Computed values

BaWF8 (Pmmn) by DFT-r2SCAN => formation energy -3.33 eV per atom
PdNi₂Fe₂As₄ (Cm, #8) by r²SCAN+rVV10 => density 7.84 g/cm³
K₂Fe₂Si₂O₉ (P-1, #2) by DFT-r2SCAN => density 2.78 g/cm³, energy above competing phases 105 meV/atom, cohesive energy 5.19 eV/atom
Na₃BI₆ (C2/m, #12), (112) surface plane by DFT-r2SCAN => surface energy 0.08 J/m²
CaS2 (Pa-3) by DFT-r2SCAN => formation energy -1.55 eV per atom
AlGa₄Cu₃V₁₂N₄ (R3, #146), (10-10) surface plane by DFT-r2SCAN => surface energy 2.57 J/m²
Zr3Cu5 (P4/mmm) by DFT-r2SCAN => density 7.78 g/cm³, energy above competing phases 61 meV/atom, cohesive energy 4.69 eV/atom, states at Fermi level 0.40 per eV per atom
ZnAlSnSb3 (P3m1) by r²SCAN+rVV10 => density 5.24 g/cm³, cohesive energy 2.95 eV/atom, states at Fermi level 0.066 per eV per atom
Zr₆Si (Fmmm, #69) by PET-MAD, harmonic, on a structure that the potential relaxed and DFT didn't => lowest optical phonon at Γ (negative if imaginary) by a learned potential 18 cm⁻¹, highest phonon at Γ without the LO shift by a learned potential 355 cm⁻¹, lowest phonon among the waves that double the cell (negative if imaginary) by a learned potential 9 cm⁻¹, most imaginary phonon (negative, or 0 if there is none) by a learned potential 0 cm⁻¹, top of the phonon spectrum by a learned potential 355 cm⁻¹, mean phonon frequency by a learned potential 160 cm⁻¹
Ni₂SrB₂ (Cmcm, #63) by DFT-r2SCAN => calculated band gap 0.00 eV
half-Heusler IrTiAs (F-43m, #216) by DFT-r2SCAN => volume 17.1 Å³ per atom
Ba3ScInN4 (P-1) by DFT-r2SCAN => volume 24.4 Å³ per atom